HSE06 predicts that RbTlIn2Br8 in I-4 has a theoretical band gap of 3.96 eV.
HSE06 gives CdMnI4 in C2/m a theoretical band gap of 2.90 eV.
HSE06 gives Ni7Pd in P-6m2 a theoretical band gap of 0.00 eV.
HSE06 predicts that ordered Ba0.5Sr0.5BiO3 in P21 has a theoretical band gap of 1.17 eV.